## YSc₂InN₄ (space group Cmmm, orthorhombic), ε_biax = -0.5% in the (001) plane
WC results
volume: 12 Å³/atom

## tungsten diarsenide (space group C2/m, monoclinic), ε_biax = +0.5% in the (001) plane
CHGNet 0.3.0 (machine-learned potential) results
lowest optical phonon at the zone centre (negative if imaginary): 71.99 cm⁻¹

## SrCaAu2Zn (space group Imm2), +1% uniaxial strain along [001]
r2SCAN results
calculated band gap: 0.0 eV

## TaV2Ir3Rh3Zn3 (space group Imm2)
r2SCAN results
volume: 14 Å³/atom

## WIn₂AsO₈ (space group Cmmm, orthorhombic)
HSE06 results
volume: 12 Å³/atom

## CsKPb2O3 (space group C2)
PBEsol results
volume: 24 Å³/atom

## GeBi₂Te₄ (space group R3̄m, rhombohedral), 1.5 GPa
r2SCAN+rVV10 results
lattice constant a: 4.294 Å
lattice constant c: 41.08 Å
density: 7.603 g/cm³
mean distance to the nearest neighbour: 3.006 Å
mean distance from the Te site to its first shell of neighbours: 3.078 Å
measured: GeBi2Te4 (trigonal, R-3m) at ambient pressure: a = 4.322 Å, density 7.512 g/cm³ (X-ray density)

## CrAg₅ (space group Cmmm, orthorhombic)
PBEsol+DMFT results
largest lasting moment of a d shell in the paramagnet: 4.563 μB
largest instantaneous moment of a d shell: 4.613 μB

## In₄SSe (space group C2/m, monoclinic)
SCAN+rVV10 results
density of states within about 0.2 eV of the Fermi level: 0.278 states/eV per atom

## TiCo₂Al₂ (space group I4/mmm, tetragonal), 2 GPa
EAM (force field) results
remark: without LO-TO splitting
highest zone-center phonon: 309 cm-1

## Ba₆ZrTe₃Se₅ (space group Fmm2, orthorhombic)
PBEsol results
calculated band gap: 1.4 eV

## Ti₂WAl₅ (space group Pmm2, orthorhombic)
PBEsol results
bulk modulus: 132 GPa